Calculated properties

Calculations on an O atom (bonded to 3 In and 1 Zn at 2.07 to 2.21 Å) in indium zinc oxide (amorphous, 2 In per 1 Zn) (defect-free, quenched sample 6) with r²SCAN (remark: such values missed their lab check; a learned potential made the glass) yield a ¹⁷O QCC (C_Q) of -2.67 MHz and a ηQ of 0.82.